Computed values

Compound  Space group  Method  Formation energy [eV/atom]
In3AlN2SbP  Cm, monoclinic  optPBE-vdW  -0.02
Cu2VTeS3  Cm, monoclinic  HSE06+D3(BJ)  -0.44